anatase-type ZrO2 [I41/amd, no. 141], compare: structure by PBEsol against the same structure relaxed again => PBEsol total energy minus that of the lower structure in the attempt's report 52 meV atom⁻¹
orthorhombic Nb2O5 [Pnma, no. 62], compare: structure by PBEsol against the same structure relaxed again => PBEsol total energy minus that of the lower structure in the attempt's report 32 meV atom⁻¹